Computed values

crystal & symmetry & system & theory & remark & result \\
\hline
BeZnS$_2$ & #115 & ε$_{biax}$ = +3% in the (001) plane, all other strains zero & r2SCAN meta-GGA & - & avg. NN distance r$_{NN}$ 2.230 Å; distance from zinc to the closest atom in its first coordination shell 2.347 Å; longest center-to-vertex distance in the Zn coordination polyhedron 2.347 Å \\
Nb$_3$Au$_2$ & #139 & -2.4% equibiaxial strain in (001) & r2SCAN meta-GGA & without LO-TO splitting & highest Γ-point phonon frequency 251 cm⁻¹ \\